DFT (LDA) gives Mo2TaS5Se [P3m1, #156] (remark: doubtful: it includes the strain energy of another functional's geometry) a heat of formation of -1.07 eV/atom.

PET-OMat-S (machine-learned potential) predicts that HfNiPb intermetallic [F-43m, #216] has a heat of formation of -0.31 eV/atom.